Simulation summary

InGaS3 (space group P6_3/mmc, hexagonal) by DFT (r2SCAN) => mean atomic volume 21.2 Å^3/atom